Calculated properties

| crystal | symmetry | system | method | result |
|---|---|---|---|---|
| hexagonal Zr₃InN₂ | P6₃/mmc | gap: HSE06 | Meep, on r²SCAN | best focus (BF) difference between two pitches on the photomask 5.6 nm; contrast for dense lines and spaces on the mask 97.0 % |
| NaCaPt4 | F-43m | start: PBEsol | G0W0@PBEsol | G0W0/PBEsol hot-electron lifetime at 2 eV 6.5 fs; electron IMFP at 2 eV from PBEsol-based G0W0 3.2 nm; quasihole lifetime at 2 eV from one-shot GW on top of PBEsol 4.6 fs; hot-hole inelastic scattering length at 2 eV by G0W0 starting from PBEsol 1.7 nm; electron IMFP at 5 eV from PBEsol-based G0W0 0.7 nm |
| CdWN2 | P63/mmc | - | DFT-r2SCAN | modulus of elasticity in shear 88 GPa; modulus of elasticity 234 GPa |
| In2Bi | P63/mmc | - | r²SCAN+rVV10 | current spin polarisation (positive for majority spin) 0.00 %; square root of the Fermi-surface average of v_F² 10.71 10⁵ m/s; lowest plasma frequency ω_p along any direction 6.40 eV; resistivity × mean free path (ρλ) 13.6 10⁻¹⁶ Ω m²; best-axis ρλ product 13.3 10⁻¹⁶ Ω m²; resistivity–mean free path product along the least favorable axis 13.8 10⁻¹⁶ Ω m² |
| Si3C | P-4m2 | - | r²SCAN, with independent particles | extinction coefficient k of the film at 365 nm 1.12; thin-film refractive index (n) at λ = 365 nm 4.40 |
| monoclinic ZrNa₂Te₃ | C2/m | - | DFT-HSE06 | calculated E_g (direct) 1.55 eV |
| monoclinic RuK₂Cl₆(11-1) surface | C2/m | - | DFT-r2SCAN | surface energy σ 0.09 J m-2 |
| orthorhombic Ag₂O₃ | Fdd2 | - | TASK | calculated TASK lowest direct band gap minus fundamental band gap 0.18 eV |
| monoclinic Pd₂NiAgO₆ | C2/m | - | r²SCAN with the gap of HSE06, with independent particles | extinction coefficient k of the film at 193 nm 1.55; thin-film refractive index (n) at λ = 193 nm 1.90; thickness for OD 3 at 193 nm 68 nm |
| hexagonal AlInV₄C₂ | P-6m2 | - | phonons alone in r²SCAN, at 300 K | electron mean free path λ at 300 K (r2SCAN) 5.4 nm |
| tetragonal PbAl₂Te(110) surface | I-42d | - | r²SCAN+rVV10 | VBM depth below vacuum 4.49 eV |
| Cs2BaBr4 | I-42d | - | r²SCAN+rVV10 | average volume per atom 38.4 Å³ per atom |